Simulation summary

When γ-SnF2 (space group P41212) is calculated with DFT-r2SCAN (remark: signs depend on the cell's orientation), the 41 component of the linear electro-optic tensor r is 0.82 pm/V.
We ran DFT-r2SCAN on Ag3Ga2AlSe6 (space group I-4) (remark: signs depend on the cell's orientation) and found that its 41 component of the linear electro-optic tensor r is 3.73 pm/V, its 63 component of the linear electro-optic tensor r is 3.36 pm/V, its 13 component of the linear electro-optic tensor r is -0.42 pm/V and its 51 component of the linear electro-optic tensor r is -0.41 pm/V.